Compound	Symmetry	System	Theory	Result
Mn4GeS8	R-3m	neutral interstitial Ge, 26-atom supercell	r2SCAN	density of states N(E) averaged over approximately E_F ± 0.4 eV 0.323 states/eV per atom; spin polarisation of the electronic states near the Fermi level 88.64 %; total spin moment m_s of the cell 30.04 Bohr magnetons; maximum spin magnetic moment on a single atom 4.144 Bohr magnetons
BaCa4Pd5	P4/mmm	-	r2SCAN	density of states N(E) averaged over approximately E_F ± 0.4 eV 0.331 states/eV per atom